DFT results

crystal & symmetry & case & theory & remark & result \\
\hline
SnNiO3 & R3c & ion: Cu, by: interstitial, directions: 1 & a learned potential (on structures that it relaxed and DFT didn't) & - & MLFF-predicted migration energy E_m of Cu_i along the easiest route 1.26 eV \\
SnAl2MgAs4 & I-4 & - & r2SCAN meta-GGA & - & modulus of elasticity in shear 34 GPa; modulus of elasticity in tension 87 GPa \\
YSmO2Br2 & Pmma & - & DD-r2SCANH & 4f levels left out & theoretical energy gap 6.9 eV \\
CrNi8Ge7Te8O48 & P312 & - & r2SCAN+U & - & theoretical energy gap including spin-orbit interaction 0.95 eV \\